DFT results

| Compound | Symmetry | Case | Functional | Result |
|---|---|---|---|---|
| Cu5In(100) | Cmmm | 7.6 Å thick film | DFT-LDA | E_vac − EF 4.7 eV |
| MgYPd | P-62m | Mn(Mg), 1 out of 9 | HSEsol | average DOS within approximately ±0.4 eV of the Fermi level 0.625 states/eV per atom; electron spin polarization in an energy window around EF -1.24 %; total magnetic moment per cell 4.812 μ_B; maximum atom-resolved spin moment 4.519 μ_B |